Sc₆MgS₈ (Fm3̄m) by r2SCAN meta-GGA → ε″ (interband, 3 eV) 0.19, ε″ (interband, 5 eV) 7.3
Ga₄AuNi₃La₂ (P4̄m2) by r2SCAN meta-GGA → ε″ (interband, 0.5 eV) 92, ε″ (interband, 0.75 eV) 51, ε″ (interband, 1 eV) 27, ε″ (interband, 1.25 eV) 20, ε″ (interband, 1.5 eV) 18, ε″ (interband, 2 eV) 15
Pt₂Ca₅Sb (I4/mcm) by r2SCAN meta-GGA → ε″ (interband, 3 eV) 9.1, ε″ (interband, 5 eV) 5.2
EuPo (Fm-3m) by r²SCAN+rVV10 → ε″ (interband, 0.5 eV) 6.7, ε″ (interband, 0.75 eV) 4.7, ε″ (interband, 1 eV) 3.9, ε″ (interband, 1.25 eV) 3.8, ε″ (interband, 1.5 eV) 2.8, ε″ (interband, 2 eV) 1.8
AuPt₉Sc₂ (P4/mmm) by r2SCAN meta-GGA → ε″ (interband, 3 eV) 15, ε″ (interband, 5 eV) 8.4
GaAu₃La₂Ge₄ (P4̄m2) by r2SCAN meta-GGA → ε″ (interband, 3 eV) 15, ε″ (interband, 5 eV) 6.4
Ga₂ZnCa₄ (R3̄m) by r2SCAN meta-GGA → ε″ (interband, 3 eV) 7.4, ε″ (interband, 5 eV) 4.1
Al₅Mg₃ (P6₃/mmc) by r2SCAN meta-GGA → ε″ (interband, 3 eV) 7.9, ε″ (interband, 5 eV) 1.8
SbSe (C2/m) by r²SCAN+rVV10 → ε″ (interband, 0.5 eV) 19, ε″ (interband, 0.75 eV) 14, ε″ (interband, 1 eV) 11, ε″ (interband, 1.25 eV) 12, ε″ (interband, 1.5 eV) 12, ε″ (interband, 2 eV) 12
VMnRuGe (F-43m) by r2SCAN meta-GGA → ε″ (interband, 0.5 eV) 0.22, ε″ (interband, 0.75 eV) 0.37, ε″ (interband, 1 eV) 2.8, ε″ (interband, 1.25 eV) 14, ε″ (interband, 1.5 eV) 38, ε″ (interband, 2 eV) 45
CeCo4B4-type Rh₄HoB₄ by r2SCAN meta-GGA → ε″ (interband, 3 eV) 16, ε″ (interband, 5 eV) 8.6
Ag₂YSr (P4/mmm) by r2SCAN meta-GGA → ε″ (interband, 0.5 eV) 52, ε″ (interband, 0.75 eV) 39, ε″ (interband, 1 eV) 13, ε″ (interband, 1.25 eV) 10, ε″ (interband, 1.5 eV) 6.6, ε″ (interband, 2 eV) 5.1